compound	space group	system	functional	remark	result
reaction CH* → C* + H* on Si/Ti-terminated C54-TiSi2(131) (axes a < b < c)	-	-	RPBE//rev-vdW-DF2	not checked against measurements; the surface itself rearranges	reaction energy (each species adsorbed separately) 0.85 eV
tetragonal (P42/nmc) HfO2 with Ca on 6.25% of the cation sites and compensating vacancies on 3.12% of the O sites	-	clamped to the polar phase's (001) plane at -2% biaxial strain, in its own lowest orientation, one quasi-random Hf30Ca2O62 cell	r2SCAN+rVV10	the tetragonal cell is distorted, and is tetragonal only on average	mean Bader charge of Ca 1.59 e; mean Bader charge of Hf 2.72 e; mean Bader charge of O -1.37 e
O-site N dopant in amorphous InGaZnO (In/Ga/Zn = 3/1/2)	-	O site coordinated by two Zn (1.93, 2.22 Å) and two In (2.17, 2.26 Å) in the pristine host, Fermi level at CBM, relative to ½N2 and ½O2	r²SCAN	a learned potential made the glass; not checked against measurements, and a related check on crystals missed; a single hole may be bound too weakly; one site in one model	formation energy (charge 0) 4.69 eV
gaseous Sn(OMe)3⁻	-	singlet, anion of: trimethoxotin	ωB97X-D3(BJ)	-	zero-point energy 3.349 eV
the gas-phase reaction CH3C(O)OH + SiH(OSiH3)3 → H2 + Si(OSiH3)3(OC(O)(CH3))	-	second reactant: a molecular model of a hydride; surface modeled: silica	ωB97M-V//ωB97X-D3(BJ)	not checked against measurements	activation enthalpy at 298 K (from separated reactants, singlet path) 76.0 kJ/mol
gas-phase dissociative ionization e⁻ + EtSH → CH2SH + CH3⁺ + 2 e⁻	-	parent molecule: ethanethiol	B2GP-PLYP-D3(BJ)//ωB97X-D3(BJ)	not checked against measurements	thermochemical threshold energy at 0 K 13.22 eV
F-loss channel forming SiF2(OH)⁻ in DEA to gaseous SiF3(OH)	-	-	CCSD(T)//ωB97X-D3(BJ)	not checked against measurements	thermochemical threshold energy at 0 K 5.07 eV
gas-phase dissociation GaMe2 → GaMe + CH3	-	-	CCSD(T)//ωB97X-D3(BJ)	not checked against measurements	bond dissociation energy at 0 K 1.35 eV
Re2Al	I4/mmm	Al on Re's site paired with one Re vacancy	RPBE	the same calculation in r2SCAN missed its lab check on diffusion in compounds	migration barrier (in the basal plane) 2.23 eV; activation energy of diffusion, formation plus migration (in the basal plane, stoichiometric crystal at 300 °C) 5.04 eV
HfO2	Pca21	Mg on Hf's site next to Si on Hf's site, in its lowest form at each charge	HSE06	not checked against measurements	relaxation volume (charge -2, Fermi level at the valence band top) -1.7 Å³; relaxation volume (charge -2, Fermi level at the conduction band bottom) -4.6 Å³; slope of the formation energy with tensile biaxial strain in the (001) plane (charge -2, Fermi level at the valence band top) 112 meV/%; slope of the formation energy with tensile strain under uniaxial stress along [100] (charge -2, Fermi level at the valence band top) 39 meV/%
nitrided SiO2/Si(001)	-	Si atom (bonded to 3 Si at 2.37 to 2.41 Å; 0.0 Å from the defect's centre; 1.0 Å into the Si from the interface) at a Si dangling bond (backed by three Si) (charge -1; 1.0 Å into the Si from the interface) in a stack	r2SCAN ΔSCF on HSE06 geometries	atoms' shifts narrowly missed their lab check; one small model of the interface; the frozen core made Si's shifts 12% too large in test molecules	core-level Si 2p binding-energy shift (relative to the same atom without the defect) -1.51 eV
SiCl(CH3)3 + AlH3 → SiH(CH3)3 + AlH2Cl (gas-phase ligand exchange)	-	-	ωB97X-D3(BJ)	-	reaction entropy at 298 K and 1 bar 14.8 J/(mol K); zero-point contribution to the reaction enthalpy 6.4 kJ/mol